Computed values

* monoclinic CaCdMg2O4 (#8): r²SCAN ρ_calc 3.832 g/cm^3, average nearest-neighbor distance ⟨d_NN⟩ 2.025 Å, a 12.72 Å, b-axis lattice constant 3.450 Å, c lattice constant 5.912 Å, β angle of the conventional unit cell 117.7 degrees
* CsCl-type LiHg (Pm-3m), +1.5% uniaxial strain along [110]: GGA-PBE density of electronic states g(E) within roughly 0.2 eV on either side of the Fermi level 0.304 states/eV per atom, mean carrier speed at the Fermi energy 12.08 10⁵ m/s, energy difference ΔE with respect to the unstrained lattice 0.628 meV/atom, uniaxial tensile stress (negative in compression) 0.782 GPa
* B1 SiC, +1.2% [111] uniaxial strain: PET-OMat-S (machine-learned potential) energy difference ΔE with respect to the unstrained lattice 2.947 meV/atom, uniaxial tensile stress (negative in compression) 9.207 GPa
* tetragonal VBiBa2O6 (#87): PET-OMat-S (machine-learned potential) (remark: without LO-TO splitting) maximum zone-center phonon frequency (no LO-TO splitting) 708 cm^-1
* rhombohedral Zr5CN4 (#166): GGA-PBE density of electronic states g(E) within roughly 0.2 eV on either side of the Fermi level 0.338 states/eV per atom
* monoclinic Zr3Hf3CN5 (#8), +1% [100] uniaxial strain: GGA-PBE density of electronic states g(E) within roughly 0.4 eV on either side of the Fermi level 0.263 states/eV per atom, energy difference ΔE with respect to the unstrained lattice 1.363 meV/atom, uniaxial tensile stress (negative in compression) 3.618 GPa
* monoclinic Al3ScN4 (#8), using the GaAl3N4 cell parameters: SCAN electron effective mass m* 1.10 m₀
* ZnS (P63/mmc): GGA-PBEsol energy difference ΔE with respect to the R3m phase 293.1 meV/atom